First-principles data

## Zr2Ti3 (#8), titanium-site tantalum (site 2 of 6), 1 of 18 replaced
DFT-PBEsol results
lattice constant a: 10.96 Å
lattice constant b: 3.083 Å
lattice constant c: 11.30 Å
mean distance from the doped site to its 12 nearest neighbours: 2.981 Å
change in volume per atom: 0.120 %

## cubic SrF2(111) surface, t_film = 13.5 Å
HSE06@PBE results
electron affinity: 1.1 eV

## Sn2S3Se (#6), 2D sheet, 2-layer
vdW-DF-cx results
electron affinity: 5.3 eV

## LiVO2(11-20) surface (#166), t_film = 4.1 Å
DFT (r2SCAN) results
work function: 3.0 eV